{"formula": "MgGe₂I₆", "sg": "C2/m", "xc": "MS0", "remark": "doubtful: it includes the strain energy of another functional's geometry", "formation energy [eV per atom]": -0.68}
{"formula": "ordered SrTe₀.₇₅S₀.₂₅", "sg": "Pm-3m", "xc": "PBEsol+D3(BJ)", "formation energy [eV per atom]": -1.84}
{"formula": "Ca₂HfPt₄Ga₃", "sg": "P-4m2", "case": "neutral interstitial C, 30-site supercell", "xc": "r²SCAN", "largest shift of a host atom [Å]": 0.354}
{"formula": "CaPdAs₂", "sg": "Cmcm", "case": "(001) slab, 4.6 Å thick layer", "xc": "r²SCAN", "mean distance to the nearest neighbour [Å]": 2.615, "distance between the film's outermost nuclei [Å]": 2.696, "shortest distance between two atoms [Å]": 2.429}